Computed values

crystal, space group, theory, result
orthorhombic BiInS₃, "Ama2, orthorhombic", r²SCAN+rVV10, "electrons per atom (filled shells, S 3p) 4.6; band centre from the valence band top (filled shells, S 3p) -2.34 eV"
triclinic Li₂NpSnCl₈, "P-1, triclinic", r²SCAN+U, formation energy -1.81 eV/atom
monoclinic Bi₄Mn₃ScO₁₂, "C2, monoclinic", r²SCAN+U, mean electron effective mass 4.00 m_e
trigonal Li₂PoBr₆, "P-31m, trigonal", r²SCAN+rVV10, mean electron effective mass 1.10 m_e
trigonal ordered Ba₀.₂₅Sr₀.₇₅Cu, "P3m1, trigonal", r²SCAN+rVV10, interband ε2 (3 eV) 4.8; interband ε2 (5 eV) 2.2
triclinic ScCoZn₃, "P-1, triclinic", DFT-r2SCAN, site moments (Sc) -0.12 μB; site moments (Co) 0.78 μB
AgFeSi2O6, C2/c, r²SCAN+U, elastic constant (C44) 55.5 GPa; elastic constant (C55) 50.4 GPa; elastic constant (C66) 65.8 GPa; elastic constant (C15) 18.8 GPa; elastic constant (C25) 14.8 GPa; elastic constant (C35) 7.2 GPa
Fe3Rh2Ir4, C2/m, DFT-r2SCAN, elastic constant (C44) 175 GPa; elastic constant (C55) 112 GPa; elastic constant (C66) 184 GPa; elastic constant (C15) 32.4 GPa; elastic constant (C25) 7.8 GPa; elastic constant (C35) -40.3 GPa
tetragonal Ca₅RhAg₄, "P4/mmm, tetragonal", DFT-r2SCAN, resistivity times mean free path along worst axis 15.2 ×10⁻¹⁶ Ω m²
Cs2SbF8, C2/m, DFT-r2SCAN, formation energy -2.55 eV/atom
monoclinic RbSrCrO₄, "P2₁/m, monoclinic", r²SCAN+U shifted to the HSE06 gap, calculated onset above band gap 0.25 eV; onset of direct absorption at 10 per μm 5.08 eV; direct absorption at 589 nm 0.00 per μm; efficiency of an ideal solar cell 0.5 μm thick by direct absorption 6.1 %
SrRhIrO6, P312, DFT-r2SCAN, "sizes of spin moments (with spin-orbit coupling, Rh) 0.52 μB; sizes of spin moments (with spin-orbit coupling, Ir) 0.74 μB"
orthorhombic V₁₂Ga₃P, "Pmmm, orthorhombic", DFT-r2SCAN, net magnetic moment 0.00 μB/atom
Mn3ReO6, P1, r²SCAN+U, magnetisation 0.11 T; spin polarisation at Fermi level 100 %
orthorhombic CsLi₂(NH₂)₃, "Cmcm, orthorhombic", r²SCAN+rVV10, nearest neighbours (N–H) 1.02 Å; nearest neighbours (Li–N) 2.05 Å; nearest neighbours (Cs–N) 3.20 Å
AcNiSbH, P3m1, DFT-r2SCAN, reflectance (450 nm) 35 %; reflectance (550 nm) 30 %; reflectance (633 nm) 29 %; reflectance (650 nm) 29 %
tetragonal Ba₂CuGa₇, "P4mm, tetragonal", DFT-r2SCAN, "electrons per atom (filled shells, Ba 5p) 5.9; band centre from the Fermi level (filled shells, Ba 5p) -13.36 eV; electrons per atom (filled shells, Cu 3d) 9.7; band centre from the Fermi level (filled shells, Cu 3d) -3.02 eV; electrons per atom (filled shells, Ga 4s) 1.2; band centre from the Fermi level (filled shells, Ga 4s) -6.03 eV"
Nb2Au2Al, Cmmm, DFT-r2SCAN, unscreened plasma energy of free electrons 4.32 eV; least unscreened plasma energy over polarisations 3.05 eV; lowest plasmon 13.31 eV; sunlight absorbed by an opaque piece 42 %; daylight through a 10 nm film 19 %; width of hyperbolic range 0.00 eV
monoclinic K₂CaZrSe₄, "P2/m, monoclinic", r²SCAN+rVV10, energy above hull 22 meV/atom; cohesive energy 4.38 eV/atom; density 3.96 g/cm³
triclinic C₁₈H₁₅N₃O, "P-1, triclinic", r²SCAN+rVV10, nearest neighbours (C–H) 1.08 Å; nearest neighbours (C–O) 1.23 Å; nearest neighbours (C–C) 1.37 Å; nearest neighbours (C–N) 1.37 Å
monoclinic CaEu₂TaO₆, "P2₁/c, monoclinic", DFT-r2SCAN, volume 13.7 Å³/atom
orthorhombic Mg₆Pd₂Ga, "Immm, orthorhombic", DFT-r2SCAN, mean Bader charge (Mg) 1.41 e; mean Bader charge (Pd) -2.98 e; mean Bader charge (Ga) -2.49 e
hexagonal Bi₂Si₃O₉, "P6₃/m, hexagonal", DFT-r2SCAN, field gradient Vzz (Bi) -53.6 ×10²¹ V/m²; field gradient's asymmetry (Bi) 0.00; quadrupole coupling size (Bi) 547 MHz; highest NQR line (Bi) 91.1 MHz; field gradient Vzz (Si) 2.49 ×10²¹ V/m²; field gradient's asymmetry (Si) 0.46
hexagonal MgAgGa, "P-62m, hexagonal", DFT-r2SCAN, interband ε2 (3 eV) 11; interband ε2 (5 eV) 2.6